Calculated properties

formula; symmetry; system; theory; remark; result
Bi diffusion along the coincidence interface of Cu(111) with bcc Ta(110); -; heterointerface cell of 14:10 surface cells at 10.2°, Ta lattice strained to fit by 3.1% and -2.7%; RPBE; "the same calculation in r2SCAN missed its lab check; an idealized interface"; "energy of the substitutional Bi above the most stable state of Bi there 0.00 eV; energy of the pair of substitutional Bi and a vacancy on Cu sites above the most stable state of Bi there 0.08 eV"
gaseous Hf(NMe2)2(NSi2H6); -; name: bis(dimethylamido)(disilylamido)hafnium; ωB97M-V//ωB97X-D3(BJ); not checked against measurements; adiabatic ionization energy (the cation is rearranged) 5.00 eV
Al(C2H5)2Cp adsorbed on Al/Cu-terminated θ-CuAl2(101); -; -; detailed balance with unit sticking on optB88-vdW//rev-vdW-DF2; the same calculation in rev-vdW-DF2 missed its lab check on binding energies; "log10 of the desorption rate constant in s⁻¹ (200 °C) 3.0; log10 of the desorption rate constant in s⁻¹ (300 °C) 5.5; log10 of the desorption rate constant in s⁻¹ (400 °C) 7.3"
CH3-functionalized amorphous SiO2 (4.1 Si-CH3 per nm²); -; one impact of a neutral 35 eV Ar atom, incidence angle 0° from the normal, aiming point displaced 0.1 Å from the centre of the widest gap between the outermost atoms, closest approach of the incident line 1.83 Å to O 1.7 Å down and 1.53 Å to O 2.5 Å down from the top, substrate temperature 0 K, depths taken below the uppermost host atom, with negative values above it; r2SCAN molecular dynamics; "one trajectory, not a mean; a learned potential made the glass"; "depth of the projectile (at 31.8 fs) 2.01 Å; depth of the projectile (at 37.8 fs) 2.53 Å; depth of the projectile (at 135.5 fs) 3.19 Å; depth of the projectile (at 299 fs) 2.37 Å; depth of the projectile (at 456.5 fs) 1.66 Å; depth of the projectile (at 665 fs) -2.96 Å"
gaseous ReO2; -; name: rhenium dioxide; binary-encounter-Bethe (BEB) theory on G0W0 levels//ωB97X-D3(BJ); not checked against measurements; "total electron-impact ionization cross section at 70 eV 8.05 Å²; total electron-impact ionization cross section at 100 eV 8.09 Å²; total electron-impact ionization cross section at 200 eV 6.81 Å²; total electron-impact ionization cross section at 500 eV 4.20 Å²; total electron-impact ionization cross section at 1000 eV 2.60 Å²"
slab model of the monoclinic Hf0.5Zr0.5O2 (001) surface (P21/c, free-standing, 6 cation layers); -; planes alternating Hf and Zr, 2×1 in-plane supercell, unpassivated, 2 Sm substituting Hf plus 1 O vacancy per 53 Å² surface cell, dopants mid-film; r2SCAN on r2SCAN+rVV10 geometries; "not checked against measurements; includes a rearrangement of a face"; solution energy (taking up bixbyite Sm2O3 and giving off monoclinic HfO2) 0.488 eV per Sm
w-AlN; -; carbon interstitial, charge +1, Cs symmetry, local vibrational mode: the only one, mainly a stretch of N-C; r²SCAN; -; "harmonic wavenumber 1756 cm-1; harmonic wavenumber (¹³C in place of ¹²C at the defect's C) 1721 cm-1; harmonic wavenumber (¹⁵N in place of ¹⁴N at an N 1.24 Å from the defect's C) 1728 cm-1"
reaction Al(C2H5)* → Al* + C2H5* on Al-terminated Al3Ti(110) precovered with 10.7 C per nm²; -; lateral cell area: 1.4 nm²; RPBE//rev-vdW-DF2; "the layer has a lower arrangement that the search missed; the surface itself rearranges; may include a further rebuilding of the surface"; energy of the transition state less that on the clean surface, both relative to the gas -1.57 eV
rock salt Al0.75Sc0.25N with As on 4.17% of the anion sites; -; stress-free, one quasi-random Al36Sc12N46As2 cell; LDA; not checked against measurements; lattice constant a 4.198 Å
monoclinic HfO2; P2_1/c; pair made of strontium incorporated on the hafnium sublattice and the oxygen vacancy, charge -1, spin 1/2, on the O site with 3 Hf at a mean 2.08 Å, about C1 symmetry, nucleus: Hf with 6 O at 1.98 to 2.24 Å, 3.56 Å from the atom with the most spin; DD-PBE0 on HSE06 geometries; "hardly checked against measurements for such a metal; the orbital term is left out, and may be large; the isotropic part lacks core polarization"; "isotropic ¹⁷⁷Hf hyperfine coupling a 130 MHz; axial ¹⁷⁷Hf hyperfine coupling b (A∥ = a + 2b) 12.0 MHz"
the second intermediate in the aqueous cleavage of the Sc-O bond of Sc(OH)2(H2O)-OSi(OH)3 (a cluster model of a silicate of Sc) by HF with H3O⁺; -; "3 further explicit waters, etchant at 1 mol/L, its parts already together, a path on which the metal first binds the new group; at this point: with the bond whole and a new group other than water on the metal"; B3LYP-D4/C-PCM; -; "Sc-O distance (bond to the leaving group) 2.290 Å; Sc-F distance (new bond) 1.912 Å; angle between the new bond and the bond to the leaving group 173 degrees"
cubic CTi; Fm-3m; antimony diffusion via vacancies, replacing carbon, with a carbon-site vacancy as its partner; optB86b-vdW on r2SCAN geometries; the same calculation in r2SCAN missed its lab check; activation energy of diffusion at a fixed vacancy concentration 2.80 eV
diffusion of the pair of substitutional S and a vacancy on Al sites along the Σ3 (112)[1-10] symmetric tilt grain boundary in L12 Al3Sc; -; -; RPBE; not checked against measurements; "migration barrier (along [1-10]) 1.33 eV; migration barrier (along [11-1]) 1.62 eV; migration barrier in the easiest direction minus the bulk's 0.10 eV; migration barrier in the easiest direction minus the bulk's, plus the segregation energy -1.39 eV"
a-InGaZnO (In:Ga:Zn = 1:1:2); -; "O atom (bonded to 2 In and 1 Ga; 3.67 Å from the defect) at interstitial H (charge -1; as a hydroxyl; nearest metals Zn at 2.4 Å, In at 2.6 Å, In at 2.7 Å, Ga at 2.9 Å and Zn at 2.9 Å)"; HSE06 on r2SCAN geometries; "such values missed their lab check; a learned potential made the glass; it may ionize in a larger cell; metals trap two of the electrons, and in HSE06 such forms are almost never as stable as charge +1; includes a lasting rearrangement of the glass"; quadrupole coupling C_Q of ¹⁷O 3.85 MHz
a-InGaZnO (In:Ga:Zn = 1:1:4); -; "Zn atom (bonded to 4 O; 3.32 Å from the defect) at an O vacancy holding one H (charge -1; as H on metal; the missing O was bonded to 1 In and 2 Zn; nearest metals Zn at 1.6 Å, Zn at 1.8 Å, In at 1.8 Å, Zn at 2.8 Å and In at 2.9 Å)"; LAK on r2SCAN geometries; "such values missed their lab check; a learned potential made the glass; metals trap two of the electrons, and in HSE06 such forms are almost never as stable as charge +1"; quadrupole coupling C_Q of ⁶⁷Zn 15.3 MHz
zinc-blende InP; F-43m; pair made of silicon incorporated on the indium sublattice and the indium vacancy, charge -1, spin 1/2, about C1 symmetry, nucleus: P with 3 In at 2.51 to 2.53 Å, 3.95 Å from the atom with the most spin; r2SCAN on HSE06 geometries; the isotropic part lacks core polarization; "isotropic ³¹P hyperfine coupling a 83.4 MHz; axial ³¹P hyperfine coupling b (A∥ = a + 2b) 10.7 MHz"
wurtzite ZnO; P63mc; vacancy of Zn next to interstitial H, net spin 1 μB at charge 0 and 0 μB at charge -1; HISS; such values missed their lab check; "vertical emission energy if radiative (electron capture at charge 0) 1.18 eV; vertical photoionization energy (electron release from charge -1) 3.21 eV; vertical emission energy if radiative (hole capture at charge -1) 0.25 eV; vertical photoionization energy (hole release from charge 0) 2.28 eV"
CdTe (space group F-43m) doped with 9.0×10²⁰ cm⁻³ I occupying 6.25% of the Te sublattice; -; ordered neutral dopants, r2SCAN+rVV10 lattice parameters of the pristine host, spin-orbit coupling neglected; LAK on r2SCAN geometries; "the same calculation in HSE06 missed its lab check; the sampled k-points may miss some valleys"; "rise of the absorption edge (undoped host with as many electrons in jellium) 1.199 eV; optical effective mass (undoped host with as many electrons in jellium) 0.363 m_e; unscreened plasma energy (undoped host with as many electrons in jellium) 1.85 eV"
bare (110) surface of NiAl; -; ordered monolayer of the thiol C11H24S (R-SH → RS* + ½ H2, R = undecyl), molecular coverage 3.46 nm⁻², 2 per periodic cell; rev-vdW-DF2; this kind of calculation missed its lab check; monolayer thickness (from the uncoated surface's top atom to the molecules', not counting H) 10.6 Å
breakdown of MoO2(CH3)I already adsorbed on molybdenum (111) into MoO2I* and CH3*; -; -; harmonic transition-state theory on rev-vdW-DF2; "this method missed its lab check on barriers; a pose with a barely broken bond is lower"; log10 of the backward rate constant in s⁻¹ (300 °C, per site at unit coverages) 9.9
orthorhombic MoN; Pnma; lithium interstitial; optB86b-vdW on r2SCAN geometries; "not checked against measurements; the perfect host can distort, which makes this less sure"; solution energy (against bulk Li) 2.55 eV
N on Te's site beside N on Te's site in the same plane in free-standing monolayer 2H-MoTe2; -; -; r2SCAN+rVV10; "a lower bound, as the guest's own compounds aren't counted; not checked against measurements"; "formation energy when neutral (Mo-rich, with N from N2 gas) 0.78 eV; formation energy when neutral (Te-rich, with N from N2 gas) 1.44 eV"
V_Ge near the interface of HfO2-capped SiO2 on Si0.75Ge0.25(001) strained to Si; -; depth 4.5 Å into Si0.75Ge0.25 from interface 4 (bottom Si0.75Ge0.25(001)/SiO2 interface), bonded to 1 Ge and 3 Si; r²SCAN; "one site in one model; one charge is only metastable; a nearby site is lower; a lower state of another sort isn't counted; not converged with the cell's size; the same calculation in HSE06 missed its lab check"; transition level above valence band of Si0.75Ge0.25 (+1/0) -0.05 eV
zinc-blende GaP; F-43m; antimony incorporated on the gallium sublattice, charge -1, spin 1/2, about C3v symmetry, nucleus: P with 3 Ga at 2.33 to 2.34 Å, 2.99 Å from the atom with the most spin; PBEsol on HSE06 geometries; -; net spin on the atom (in its Voronoi cell) 0.111 electrons